Calculated properties

| compound | symmetry | system | method | remark | result |
|---|---|---|---|---|---|
| niobium tungsten sulfide (NbWS4) | P-6m2, no. 187 | Sb atom occupying a S lattice site (next to 3 W), 1/16 substitution | GGA-PBE | doubtful: it includes the strain energy of another functional's geometry | ΔE_sub 2.66 eV |
| Bi4 S1 Se1 Te4 | C2/m, no. 12 | two-dimensional (2D) nanosheet, 1L nanosheet | MACE-MPA-0+D3(BJ) (machine-learned potential) | - | cleaving energy 0.43 J/m^2 |
| LaIrSi-type BaPtAs | - | neutral As-on-Pt antisite defect, periodic cell with 24 atoms | GGA-PBE | - | electronic density of states near the Fermi level (within about 0.4 eV) 0.456 states/eV per atom |
| zirconium cobalt hydride | Cmcm, no. 63 | (100) slab, 5.3 Å thick layer | PET-OMat-S (machine-learned potential) | - | surface energy σ 1.55 J/m^2 |